Q: What does r2SCAN+rVV10 give for N2S5F2 (P1)?
A: The magnetic moment per atom is 0.00 μ_B/atom.

Q: What does DFT-PBE give for RbPbBr3 (Pnma)?
A: The V/N is 38.0 Å3/atom.

Q: What does r2SCAN+U give for AlCr2Ta3O12 (I4_1md)?
A: The largest altermagnetic splitting between spin-up and spin-down bands is 0.23 eV, the mean altermagnetic spin-splitting energy ⟨ΔE⟩ is 0.059 eV and the energy gain of the most stable altermagnetic configuration over the lowest non-altermagnetic one is 2.4 meV per magnetic atom.

Q: What does DFT-PBE give for BeGeN2 (Pna2_1)?
A: The V/N is 9.4 Å3/atom.